Computed values

[HSEsol] Ag₈SO₃ (F4̄3m, no. 216) (remark: doubtful: it includes the strain energy of another functional's geometry): mixing enthalpy with respect to Pn3̄m Ag₂O and Pn3̄m Ag₂S = 27.23 meV/atom